BaZrIrAl (F$\bar{4}$3m, #216) | HSE | E$_{f}$: -0.04 eV/atom